Calculated properties

| compound | system | functional | remark | stable charge state at the VBM of amorphous InGa3Zn2O8 [e] | stable charge state at the CBM of amorphous InGa3Zn2O8 [e] |
|---|---|---|---|---|---|
| N_O + H near the interface of amorphous HfO2 on amorphous InGa3Zn2O8 | at a depth of 0.6 Å in amorphous InGa3Zn2O8 from interface 1 | HISS | one site in one model; shallow levels aren't counted; the passivant doesn't stay bonded at the defect; includes a wider rearrangement of the stack; a more oxidized form may be more stable | 6 | 0.00 |
| near-interface N_O in an a-Al2O3/a-InGa3Zn2O8 stack | at a depth of 0.2 Å in amorphous InGa3Zn2O8 from interface 1 | r²SCAN | one site in one model; shallow levels aren't counted; a nearby site is lower; a lower state of another sort isn't counted; includes a wider rearrangement of the stack; a more oxidized form may be more stable | 5 | -1 |